DFT results

| compound | symmetry | system | functional | remark | result |
|---|---|---|---|---|---|
| HfZrO4 | Pc | Y on Hf's site next to interstitial H, polar orthorhombic phase, Hf and Zr in alternate (001) planes, charge -1, spin 1/2, about C1 symmetry, nucleus: Zr with 7 O at 2.03 to 2.30 Å, 3.55 Å from the atom with the most spin | r²SCAN on HSE06 geometries | not checked against measurements; this charge is never the stable one; the sign means little, as η is near 1 | ⁹¹Zr nuclear quadrupole coupling constant (NQCC) 21.0 MHz |
| m-ZrO₂ | - | point defect Pd_Zr, charge +2, spin 1, about C1 symmetry, nucleus: Zr with 7 O at 2.03 to 2.33 Å, 2.33 Å from the atom with the most spin | hybrid DFT (HSE06) | not checked against measurements; a lower, rearranged state exists | ⁹¹Zr nuclear quadrupole coupling constant (NQCC) -48.3 MHz; asymmetry parameter of the electric-field-gradient (EFG) tensor 0.25 |